Computed values

Calculations on Ir2HfAl (space group I4/mmm) with r2SCAN meta-GGA (remark: metallic, and in good metals electrons carry most of the heat) yield a κ_el at 300 K from the Wiedemann–Franz relation of 63 W/mK, a ratio of bulk modulus to shear modulus of 2.05, a speed of sound (longitudinal) of 4.98 km s⁻¹, a transverse sound velocity of 2.71 km s⁻¹, an average sound velocity of 3.02 km s⁻¹, a Debye temp. of 360 K and a theoretical minimum κ_L of 0.93 W/mK. With r2SCAN meta-GGA, we obtain for Zr12InAl3 (space group P4/mmm) (remark: metallic, and in good metals electrons carry most of the heat) a κ_el at 300 K from the Wiedemann–Franz relation of 16 W/mK, a ratio of bulk modulus to shear modulus of 1.76, a speed of sound (longitudinal) of 5.33 km s⁻¹, a transverse sound velocity of 3.03 km s⁻¹, an average sound velocity of 3.37 km s⁻¹, a Debye temp. of 362 K and a theoretical minimum κ_L of 0.82 W/mK.